Computed values

PET-OMat-S+D3(BJ) (machine-learned potential) predicts that half-Heusler YNiBi in F-43m (-2% biaxial strain in the (001) plane) has a volume of 21.2 Å³ per atom.